DFT results

Within PBEsol on rescaled r²SCAN geometries, C bound to a monovacancy in hexagonal rhenium (Re) (No. 194) (5 Re in the C coordination shell, counting the energy to form the vacancy, C chemical potential set by diamond) (remark: not checked against measurements) is found to have a solution energy E_sol excluding zero-point energy of 3.10 eV.
Ta_Ni in cubic trinickel silicide (Ni3Si) (No. 221) was studied in r2SCAN meta-GGA (remark: not checked against measurements), where its heat of solution of tantalum (references: bulk Ta and bulk Ni) equals 1.05 eV.
an extra Mo atom in amorphous Hf2Si2O5N2 (charge +1, Fermi level at mid-gap, mean over cells' lowest sites) was studied in DD-PBE0 on r²SCAN geometries (remark: not checked against measurements; a learned potential made the glass), where its E_sol (ref. free Mo atom) equals -2.66 eV.
One N atom captured by the Si monovacancy in hexagonal pentatitanium trisilicide (Ti5Si3) (No. 193) (vacancy creation plus N insertion beside 4 Ti, NH3 dissociating to supply N and give off H2, removed Si at the pure element's chemical potential) was studied in r²SCAN+rVV10 on rescaled r²SCAN geometries (remark: not checked against measurements; a site further from the vacancy may bind it more), where its solution energy E_sol excluding zero-point energy equals 2.04 eV and its solution energy with zero-point vibrational energy (ZPVE) evaluated at the r2SCAN level equals 1.58 eV.
amorphous HfO2 with one added Zr atom (charge q = +1, EF − E_VBM = Eg/2, mean of the per-cell minimum-energy sites) was studied in PBEsol on r²SCAN geometries (remark: not checked against measurements; a learned potential made the glass; charge or spin leaves the guest in some cells; this method may prefer other sites), where its formation energy in the Zr-rich limit (bulk Zr reference) equals -0.67 eV and its E_sol (ref. free Zr atom) equals -7.46 eV.
amorphous TiB2 with one added P atom (starting positions at the largest voids, after relaxation, mean over sites) was studied in RPBE on r²SCAN geometries (remark: not checked against measurements; a learned potential made the glass; the glass settled further at some sites; an estimate, as the glass settled further at some sites), where its formation energy in the P-rich limit (bulk P reference) equals -0.02 eV.
Within PBE0-D3(BJ) on r²SCAN+rVV10 geometries, one Xe atom in amorphous GeSe2 (at one cell's lowest site, centred 3.31 Å from the nearest atom of the undisturbed glass, closest contact Xe to Se 3.61 Å) (remark: not checked against measurements; a learned potential made the glass) is found to have a solution energy E_sol (gas-phase reference, negative = bound) of -0.22 eV.
Within PBE0-D3(BJ) on r²SCAN+rVV10 geometries, one Kr atom in Ta2O5 in the amorphous state (lowest-energy solute site in one amorphous cell, centred 2.34 Å from the nearest atom of the solute-free host, minimum solute–host separation r(Kr–O) = 2.70 Å) (remark: not checked against measurements; a learned potential made the glass) is found to have a solution energy E_sol (gas-phase reference, negative = bound) of 1.11 eV.
Within DD-PBE0 on r²SCAN geometries, an extra Y atom in amorphous ZrO2 (charge +3, Fermi level at mid-gap, mean over cells' lowest sites) (remark: not checked against measurements; a learned potential made the glass) is found to have an E_sol (ref. free Y atom) of -10.71 eV.
Os_Nb in hexagonal niobium nitride (NbN) (No. 187) was studied in PBEsol on r²SCAN geometries (remark: not checked against measurements), where its heat of solution of osmium (references: bulk Os and bulk Nb) equals 4.52 eV.
Cd_i in hexagonal Ti2AlC (No. 194) was studied in r2SCAN meta-GGA (remark: not checked against measurements; it pushes an atom of Al off its site), where its Cd defect formation energy (reference: elemental bulk Cd) equals 1.55 eV.
Within r2SCAN meta-GGA, interstitial Co in IrO2 (P42/mnm) (remark: not checked against measurements) is found to have a Co defect formation energy (reference: elemental bulk Co) of 2.05 eV.
Be_Ti in tetragonal TiAlN2 (No. 141) (alloy with an ordered atomic arrangement) was studied in RPBE on r²SCAN geometries (remark: not checked against measurements), where its heat of solution of beryllium (references: bulk Be and bulk Ti) equals 1.86 eV.
P_i in tetragonal dititanium nitride (Ti2N) (No. 136) (energetically preferred kick-out site, P on the N site with the N atom pushed off-lattice, P coordinated by 6 Ti, P2 molecule as P source) was studied in r2SCAN meta-GGA (remark: not checked against measurements; the lowest interstitial has a host atom off its site, which may take a high barrier to reach; in the undisturbed crystal it would dissolve less, bind to vacancies more strongly and perhaps move faster), where its solution energy E_sol excluding zero-point energy equals -0.37 eV and its solution energy E_sol including zero-point energy equals -0.31 eV.
Ir_V in trigonal divanadium nitride (V2N) (No. 162) (Δμi ≤ 0 and vacancy E_f ≥ 0 as the only bounds on the rich limits, no limits from other compounds) was studied in PBEsol on r²SCAN geometries (remark: not checked against measurements), where its dissolution energy of Ir from bulk Ir (V-rich) equals 2.74 eV and its dissolution energy of Ir from bulk Ir (N-rich) equals 1.05 eV.
Within r²SCAN+rVV10 on r²SCAN geometries, amorphous MgSiO3 with one added Ir atom (charge q = -1, EF − E_VBM = Eg/2, mean of the per-cell minimum-energy sites) (remark: not checked against measurements; a learned potential made the glass) is found to have a formation energy in the Ir-rich limit (bulk Ir reference) of 4.47 eV and an E_sol (ref. free Ir atom) of -3.11 eV.